Computed values

orthorhombic ZrTa5Mo6 (Immm), (001) surface, 13.6 Å thick film
functional: DFT (PBEsol)
density of states within about 0.2 eV of the Fermi level: 0.903 states/eV per atom

orthorhombic Ti3B3N (Cmcm), (001) surface, 7.5 Å thick film
functional: r2SCAN+D3(BJ)-ATM
density of states within about 0.2 eV of the Fermi level: 0.456 states/eV per atom

monoclinic La2RhGa (P21/m), (010) surface, 5.9 Å thick film
functional: DFT (PBEsol)
density of states within about 0.2 eV of the Fermi level: 0.842 states/eV per atom

orthorhombic YIrGe (Pnma), (010) surface, 8.5 Å thick film
functional: DFT (PBEsol)
density of states within about 0.2 eV of the Fermi level: 0.544 states/eV per atom